Computed values

BaAgCuZn (space group R3m)
functional: r2SCAN meta-GGA
basal-plane resistivity due to electron-phonon scattering at 300 K: 18.70 μΩ·cm
c-axis resistivity due to electron-phonon scattering at 300 K: 69.49 μΩ·cm
λ_e-ph: 0.505
electron mean free path (EMFP) at 300 K: 6.258 nm

rhombohedral La2OCl (space group R-3m)
functional: r2SCAN meta-GGA
basal-plane resistivity due to electron-phonon scattering at 300 K: 47.14 μΩ·cm
c-axis resistivity due to electron-phonon scattering at 300 K: 58.62 μΩ·cm
λ_e-ph: 0.826
electron mean free path (EMFP) at 300 K: 2.795 nm